Task: estimate the DD-r2SCAN result for Au on Si's site next to interstitial Na in diamond cubic Si [Fd-3m] (net spin 0 μB at charge 0 and 1 μB at charge -1, in a metastable form at charge 0) (remark: the spin is unsure).
Answer: configuration-coordinate difference ΔQ between the q = 0 and q = -1 equilibrium geometries 3.00 amu^½ Å and largest atom displacement on changing charge state, 0/-1 0.20 Å

Task: estimate the r2SCAN result for the vacancy–S complex (V_O–S_O) in monoclinic hafnium oxide (3-fold Hf-coordinated O site (mean distance 2.08 Å) and 3-fold Hf-coordinated O site (mean distance 2.08 Å), total magnetic moment 1 μB for q = -1 and 0 μB for q = -2) (remark: it has rearranged away from the named sites; one charge is never the lowest (negative U)).
Answer: configuration-coordinate difference ΔQ between the q = -1 and q = -2 equilibrium geometries 2.82 amu^½ Å and largest atom displacement on changing charge state, -1/-2 0.11 Å

Task: estimate the r2SCAN result for the Ru interstitial (Ru_i) in 4H-silicon carbide (total magnetic moment 1 μB for q = -1 and 0 μB for q = -2).
Answer: configuration-coordinate difference ΔQ between the q = -1 and q = -2 equilibrium geometries 2.95 amu^½ Å and largest atom displacement on changing charge state, -1/-2 0.33 Å

Q: What does r2SCAN give for Si on Al's site in α-Al2O3 [R-3c] (net spin 0 μB at charge +1 and 1 μB at charge 0) (remark: one charge is never the lowest (negative U))?
A: The configuration-coordinate difference ΔQ between the q = +1 and q = 0 equilibrium geometries is 2.96 amu^½ Å and the largest atom displacement on changing charge state, +1/0 is 0.32 Å.

Q: What does DD-r2SCAN give for Ti on the Y site (Ti_Y) in bixbyite yttrium oxide (6-fold O-coordinated Y site, mean distance 2.28 Å, total magnetic moment 1 μB for q = 0 and 2 μB for q = -1)?
A: The configuration-coordinate difference ΔQ between the q = 0 and q = -1 equilibrium geometries is 1.77 amu^½ Å and the largest atom displacement on changing charge state, 0/-1 is 0.16 Å.